{"formula": "α-cristobalite SiO2(101) with 4.9 single silanols per nm²", "case": "reaction O-Zr(C5H5)(NMe2)2* + H2 → O-ZrH(C5H5)(NMe2)* + HNMe2 (co-reactant's ligand exchange; following O-H* + ZrCp(NMe2)3 → O-Zr(C5H5)(NMe2)2* + HNMe2; the grafted Zr is bonded to one O of the surface), 1.63 nm² cell", "xc": "HSE06-D3(BJ)//r2SCAN+rVV10", "remark": "not checked against measurements; includes a rearrangement after desorption; other bonds change too", "gaseous product desorption energy [eV]": -0.30}